Calculated properties

## TiVO4 (space group #109)
r2SCAN+U results
remark: the magnetic order is undecided
lead of parallel spins over the best other order: 1 meV per magnetic atom

## KPt4Cu (space group #187)
r2SCAN meta-GGA results
shear modulus: 65.9 GPa
Young's modulus: 172 GPa

## AlB3O6 (space group #194)
HSE06 hybrid DFT results
theoretical least direct gap: 7.06 eV

## Cs2HfTe3 (space group Cmcm)
r2SCAN meta-GGA results
volume: 45.5 Å³/atom

## Ni2SnAs (space group #57)
r2SCAN+rVV10 results
formation energy: -0.30 eV/atom

## SrLaSnSbO7(101) (space group #74)
r2SCAN meta-GGA results
remark: may be polar
surface energy: 1.48 J/m2

## ScGa2Al (space group P-3m1), (10-11) surface
r2SCAN meta-GGA results
surface energy: 1.18 J/m2

## ScRh3Ga2 (space group P-3m1)
r2SCAN meta-GGA results
magnetic moment: 0.00 μB/atom